* amorphous InGaZnO4, O atom (bonded to 1 In and 2 Ga; 2.77 Å from the defect) at interstitial H (charge +1; as a hydroxyl; nearest metals Ga at 2.4 Å, In at 2.5 Å, In at 2.7 Å, In at 2.9 Å and In at 3.0 Å): LAK on r²SCAN geometries (remark: such values missed their lab check; a learned potential made the glass) oxygen-17 quadrupolar coupling C_Q 5.00 MHz